Calculated properties

Calculations on an O vacancy in an W(110)-electrode stack of amorphous SiO2 holding 1.8 more O per nm² (interface 2, a-SiO2 side, 9.8 Å from the electrode's surface plane, site bonded to 2 Si, 8.8×10¹³ /cm²) with HSE (remark: one site in one model; not checked against measurements) yield a defect formation energy at the electrode Fermi level, referenced to O2 molecules of 5.09 eV, an energy change on transferring O from this site to an interstitial site within the gate metal (negative if favorable) of 5.95 eV and a ΔE for O transfer from this site to the nearest interface (negative = exothermic) of 1.29 eV. Calculations on epsilon1-Cu3Ge (space group Pmmn) (with lattice parameters ordered a < b) with TASK (remark: not checked against measurements) yield a G/A (ballistic) across (001) of 0.718 ×10¹⁵ S/m², a G/A (ballistic) across (100) of 0.808 ×10¹⁵ S/m², a G/A (ballistic) across (010) of 0.811 ×10¹⁵ S/m², a G/A (ballistic) across (110) of 0.838 ×10¹⁵ S/m², a G/A (ballistic) across (101) of 0.805 ×10¹⁵ S/m² and a G/A (ballistic) across (011) of 0.754 ×10¹⁵ S/m². Calculations on substitutional Cu on the Al site at the Σ3 (112)[1-10] symmetric tilt grain boundary of CsCl-type RuAl (most energetically favourable site, 1 impurity atom per 0.87 nm²) with r²SCAN (remark: a lower, rearranged form isn't counted; the host has moments that may be an artifact) yield a closest Cu-Al separation at the solute atom of 2.54 Å, a closest Cu-Ru separation at the solute atom of 2.56 Å, an atoms-in-molecules (AIM) charge of the Cu solute atom of -0.11 e, a Hirshfeld magnetic moment of the copper solute of 0.01 μ_B and a Voronoi polyhedral volume of the Cu solute atom of 13.4 Å³. Calculations on a K-for-Mg substitution in MgO with DD-RSH-CAM yield a K–O nearest-neighbour bond length for charge 0 of 2.23 Å, an off-centre displacement of the K atom at charge 0 of 0.03 Å, a K–O nearest-neighbour bond length for charge -1 of 2.32 Å and an off-centre displacement of the K atom at charge -1 of 0.00 Å. Calculations on gaseous Zn(OSiH3) (name: (siloxo)zinc) with ωB97M-V//ωB97X-D3(BJ) (remark: not checked against measurements; the ion is at best metastable) yield an adiabatic ionization energy of 8.73 eV. With binary-encounter-Bethe (BEB) theory on Hartree-Fock orbitals with an ωB97M-V threshold, we obtain for gaseous CH3CHF (name: 1-fluoroethyl radical) (remark: not checked against measurements) an electron impact energy at maximum σ_ion of 88 eV. With LAK on r²SCAN geometries, we obtain for a Zn atom (bonded to 5 O; 3.85 Å from the defect) at an O vacancy holding one H (charge +1; as H on metal; the missing O was bonded to 2 Ga and 1 Zn; nearest metals Zn at 1.9 Å, Ga at 1.9 Å, Ga at 1.9 Å, Ga at 3.2 Å and Ga at 3.4 Å) in amorphous mixed oxide of indium, gallium and zinc in the atomic proportions 1:1:4 (remark: such values missed their lab check; a learned potential made the glass; the sign means little, as η is near 1) a ⁶⁷Zn NQCC (C_Q) of -30.3 MHz. With r²SCAN ΔSCF on r²SCAN+rVV10 geometries, we obtain for an O atom (in C2H5O; bonded to C, and to Si of the surface) of reacted MeCHO (turned into C2H5O (with H from the slab, on Si)) on Si0.5Ge0.5(100)-(2×1) slab whose dimer atoms each carry one H (adsorbate coverage of 0.82 per nm²) (remark: not checked against measurements; one random arrangement of the alloy; other products may be lower) a core-level O 1s binding-energy shift (relative to O bonded to C in gaseous MeCHO) of -2.23 eV, an initial-state part of the O 1s shift (relative to O bonded to C in gaseous MeCHO) of 0.33 eV and a final-state (screening) part of the O 1s shift (relative to O bonded to C in gaseous MeCHO) of -2.56 eV. Calculations on the initial uptake of MoO2Cl2 after the inhibitor (dimethylamino)trimethylsilane (100 Pa; a full layer wherever it stays) on bare Mo(110) versus bare amorphous Al2O3 (precursor gas at 10 Pa) with transition-state theory on r²SCAN+rVV10 (no better than guessing on published processes) (remark: this method missed its lab check on sticking probabilities; first steps on ideal surfaces, not a film's selectivity; one patch of a glass that a learned potential made; the limits are for a further step that takes 1 s or no time; this approach missed its lab check on selectivity; uptake on Mo(110) may be too high) yield a lower limit of log10 of the uptake rate on Mo(110) over that on bare Al2O3 (250 °C) of 0.0, a lower limit of log10 of the uptake rate on Mo(110) over that on bare Al2O3 (400 °C) of 2.9, a upper limit of log10 of the uptake rate on Mo(110) over that on bare Al2O3 (250 °C) of 7.0 and a upper limit of log10 of the uptake rate on Mo(110) over that on bare Al2O3 (400 °C) of 9.7. Calculations on a C-for-O substitution adjacent to a N-for-O substitution in monoclinic Ga2O3 (charge-state-specific ground-state geometry) with DD-r²SCAN (remark: not checked against measurements) yield a minimum eigenvalue of the elastic dipole tensor P(q = +3), electron chemical potential at the VBM (positive for a defect that expands the host) of 3.2 eV, a second-largest principal value of the elastic dipole tensor Pij at q = +3 with the Fermi level at the valence band edge (positive sign for expansion) of 14.3 eV and an elastic dipole tensor, max. principal value (q = +3, EF at VBM, > 0 for expansion) of 22.2 eV. Calculations on Ni(iPr-dad)2 adsorbed on Al/Ni-terminated NiAl(110) (iPr-dad: 1,4-diisopropyl-1,4-diazabutadiene) with rev-vdW-DF2 (remark: this method missed its lab check) yield a binding energy to the surface (negative if bound) of -1.17 eV and a ΔE_form (ref. Ni(s), CH4(g), NH3(g), H2(g)) of 14.58 eV. Calculations on a B-for-Hf substitution in orthorhombic ordered Hf0.5Zr0.5O2 (space group Cmmm) with DD-RSH-CAM (remark: this charge state isn't settled) yield a B–O nearest-neighbour bond length for charge +3 of 1.40 Å, an off-centre displacement of the B atom at charge +3 of 1.00 Å, a B–O nearest-neighbour bond length for charge +2 of 1.44 Å, an off-centre displacement of the B atom at charge +2 of 0.90 Å, a B–O nearest-neighbour bond length for charge -1 of 1.39 Å and an off-centre displacement of the B atom at charge -1 of 1.21 Å. With scalar-relativistic r²SCAN, we obtain for an isolated system of one neutral germanium atom and one neutral lutetium atom (in the lowest electronic state located) a highest occupied orbital eigenvalue εH at 0.35 Å of -5.97 eV, a highest occupied orbital eigenvalue εH at 0.4 Å of -5.73 eV, a highest occupied orbital eigenvalue εH at 0.45 Å of -6.05 eV, a highest occupied orbital eigenvalue εH at 0.5 Å of -5.25 eV, a highest occupied orbital eigenvalue εH at 0.6 Å of -4.20 eV and a highest occupied orbital eigenvalue εH at 0.7 Å of -4.12 eV. Calculations on an O atom (bonded to 3 In and 1 Ga; 2.68 Å from the defect) at an O vacancy holding two H (charge +2; as one H on metal and a hydroxyl; the missing O was bonded to 2 In and 1 Ga; nearest metals Ga at 1.8 Å, In at 2.3 Å, In at 2.4 Å, Ga at 3.2 Å and In at 3.4 Å) in low-density a-InGaZnO4 model with ρ = 5.24 g·cm⁻³ with LAK on r²SCAN geometries (remark: such values missed their lab check; a learned potential made the glass) yield a ¹⁷O quadrupolar coupling constant C_Q of 2.37 MHz. With RPBE//rev-vdW-DF2, we obtain for the reaction O2* → 2 O* on Ru(0001) precovered with 2.0 tmm per nm² (1.02 nm² cell, tmm: trimethylenemethane) (remark: not checked against measurements; an adsorbed state may be short-lived; it may split as it lands) a surface reaction energy ΔE, each adsorbate in its own cell of -3.37 eV. Calculations on the reaction Na-O + H2O → Na-OH + H-O of one molecule with one Na-O bond in amorphous Na2Si2O5 network (at one 2.2 Å bond picked for a low transition state and for a low product, with the attacked Na bonded to 3 O, and the leaving O to 1 Si and 2 Na at angles of 87° and 145° to the bond) with PBE0-D3(BJ) on r²SCAN+rVV10 geometries (remark: the same calculation in r2SCAN+rVV10 missed its lab check on reaction energies; a learned potential made the glass; other bonds change too; the search is unsure in glasses with a metal; the product is barely a minimum) yield an E(product) − E(empty glass) − E(free molecule) of -0.97 eV. With r²SCAN+rVV10, we obtain for pseudomorphic tantalum on platinum (111) (overlayer coverage Θ = 1 monolayer) (remark: the slab's magnetism may be an artefact) a surface work function of 5.17 eV, a minimum interatomic distance between the first monolayer and substrate Pt of 2.74 Å, an atoms-in-molecules (AIM) charge per atom of the first layer of 0.50 e, an unsigned Hirshfeld spin moment per atom in the outermost layer of 0.30 μ_B and a d-band center of the topmost atomic layer (EF = 0) of 0.96 eV. Calculations on one zinc atom on an unsupported hexagonal BN monolayer with a 21.8° tilt boundary of five- and seven-membered rings, with B-B bonds (landing site when arriving from above, periodic 96-atom sheet) with r²SCAN+rVV10 (remark: the cell has a second, opposite boundary) yield a highest occupied level relative to vacuum on the atom side of -5.44 eV and an absolute LUMO level on the vacuum scale, atom side of -2.36 eV. With transition-state theory on r²SCAN+rVV10 (no better than guessing on published processes), we obtain for the initial uptake of bis(ethylcyclopentadienyl)ruthenium after the inhibitor pyrrole (100 Pa; a layer with a one-molecule gap in each cell wherever it stays) on adsorbate-free Cu(111) against model SiOCH (methylated a-SiO2, 2.8 Si-bound CH3 and 1.4 OH per square nanometre) (precursor gas at 10 Pa) (remark: this method missed its lab check on sticking probabilities; first steps on ideal surfaces, not a film's selectivity; one patch of a glass that a learned potential made; the slab may have a lower form; this approach missed its lab check on selectivity; uptake on Cu(111) is rough; uptake on SiOCH may be too high) a log10 of the uptake rate ratio of Cu(111) to SiOCH at 250 °C of 9.8 and a log10 of the uptake rate ratio of Cu(111) to SiOCH at 350 °C of 7.5. Calculations on a substitutional Sb dopant in cubic Ta (space group Im-3m) with r²SCAN yield a point-defect relaxation volume from a 216-site supercell calculation of 2.7 Å³, a shortest defect–Ta distance of 2.94 Å and a Bader charge of the Sb defect atom of -1.02 e. Calculations on an O atom (bonded to 3 In and 1 Ga; 4.00 Å from the defect) at an O vacancy holding two H (charge +2; as one H on metal and a hydroxyl; the missing O was bonded to 3 In and 1 Zn; nearest metals In at 2.0 Å, Zn at 2.1 Å, In at 2.3 Å, In at 2.7 Å and Ga at 3.1 Å) in amorphous mixed oxide of indium, gallium and zinc in the atomic proportions 4:2:3 with HSE06 on r²SCAN geometries (remark: such values missed their lab check; a learned potential made the glass; the sign means little, as η is near 1) yield a ¹⁷O quadrupolar coupling constant C_Q of 2.37 MHz. With transition-state theory on r²SCAN+rVV10, we obtain for the reaction Al-O + H2O → Al-OH + H-O of one molecule with one Al-O bond in amorphous Zr2Al2O7 network (reaction at Al in 5-fold O coordination, cleaving a representative 1.81 Å bond to O that is linked to 1 Al and 2 Zr at 112° and 133° to the cleaved bond) (remark: not checked against measurements; a learned potential made the glass; other bonds change too; the search is unsure in glasses with a metal; rough, as the saddle's unstable mode wasn't resolved; the attacked bond doesn't fully break; a higher saddle may lie on the way; no tunnelling or back reaction) a reaction rate per bond at 400 °C in equilibrium with a gas reservoir at 1 bar (log10 of the value in s⁻¹) of -4.2 and a reaction rate per bond at 900 °C in equilibrium with a gas reservoir at 1 bar (log10 of the value in s⁻¹) of -0.5. Calculations on a C-for-Si substitution adjacent to an O interstitial in β-N4Si3 (space group P63/m) (charge -1, spin 1/2, about C1 symmetry, nucleus: N with 3 Si at 1.72 to 1.76 Å, 2.92 Å from the atom with the most spin) with HSE (remark: this charge is never the stable one) yield a p contribution to the site's PAW-sphere spin magnetisation of 0.035 electrons. Calculations on the reaction Hf(N(CH3)2)* → Hf* + N(CH3)2* on Si-terminated HfSi(210) (axes b < c < a) with rev-vdW-DF2 (remark: this method missed its lab check) yield a forward activation barrier from the adsorbed reactant of 1.55 eV. With GGA-PBEsol, we obtain for the band of the O-H stretch of weakly hydrogen-bonded OH bonded to Si (one mode per cell) at the reacting site after the step O-H* + GaMe3 → O-GaMe2* + CH4 on α-cristobalite SiO2(101) with a single-silanol density of 4.9 nm⁻² (1.6 nm² supercell) (remark: not checked against measurements; the product may have lower forms; rough, from few k-points) a sum of the two in-plane components of the infrared intensity per cell of 1700 km/mol. With optB88-vdW//rev-vdW-DF2, we obtain for the reaction Ti(CH3)(Cp)* → Ti(Cp)* + CH3* on Si-terminated C54-TiSi2(111) (remark: this method puts whole depositions too far uphill) a surface reaction energy ΔE, each adsorbate in its own cell of -1.14 eV. With ωB97M-V//ωB97X-D3(BJ), we obtain for the fragmentation of CaS into calcium and sulfur atoms in the vapor phase (remark: not checked against measurements) a bond cleavage energy at 0 K of 3.28 eV. With r²SCAN+rVV10, we obtain for the reaction HfCp(NMe2)3 → C11H22HfN3* + H* (by C-H scission; HfCp(NMe2)3 = (cyclopentadienyl)tris(dimethylamido)hafnium) at a full inhibitor layer of benzotriazole (bound by benzotriazole → C6H4N3* + ½ H2; 4.7 per nm²), less one molecule per cell, on clean Cu(111) (1.48 nm² surface unit cell) (remark: not checked against measurements; a product has no bond to the surface, and might desorb; the inhibitors move aside, over an unknown barrier) an E(adsorbed products) − E(separated reactants) of -0.19 eV. Calculations on a Sb-for-Ga substitution in GaN (net magnetization 0 μB (q = +2), 1 μB (q = +1)) with DD-r²SCAN (remark: from an extrapolated curve; such values missed their lab check) yield a ΔE_rel at q = +1, initial geometry q = +2 of 0.66 eV and a HR factor, q = +1, starting at the q = +2 geometry of 15. With rev-vdW-DF2, we obtain for Ti(C6H6)/TiSi(210) (Si termination, lattice parameters b < c < a) a net Bader charge of the adsorbate of 0.45 e, an adsorbate-induced work function change, one adsorbate per 0.97 nm² of -0.72 eV and a highest harmonic wavenumber of the adsorbate of 3129 cm⁻¹. With LC-ωPBE-D3(BJ)/SMD//B3LYP-D4, we obtain for Si nitride Si-N scission by H2SO4 (Si(NH2)3-NHSiH3 cluster, aqueous phase) (associative route in 1 M pre-associated etchant with 3 extra explicit solvent waters) (remark: this method missed its lab check) a complexation free energy at 25 °C (reactant complex minus separated reactants) of -45.6 kJ/mol, a free energy of the Si–O bond-forming transition state TS1 relative to the isolated reactants at 25 °C of -41.5 kJ/mol, a Gibbs free energy at 25 °C of adduct intermediate Int1 referenced to the infinitely separated reactants of -60.3 kJ/mol, a Gibbs free energy of the second intermediate (adduct) relative to the separated reactants at 25 °C of -104.0 kJ/mol, a relative Gibbs energy of the third transition state (hydrogen transfer, 25 °C, separated reactants = 0) of -104.6 kJ/mol and a ΔG(separated reactants → adduct IM3) at 25 °C of -111.6 kJ/mol. Calculations on HfCl4 adsorbed on a full inhibitor layer of acetylacetone (enol) (bound by Hacac + OH* → C5H7O2* + H2O; 3.0 per nm²) on hydroxylated monoclinic ZrO2(-111), with 4.5 bridging OH per nm² (1.33 nm² cell) with rev-vdW-DF2//r²SCAN+rVV10 (remark: not checked against measurements; the adsorbed precursor has a lower state, perhaps behind a barrier) yield a ΔE_ads for the molecularly adsorbed state (negative = stable) of -0.32 eV.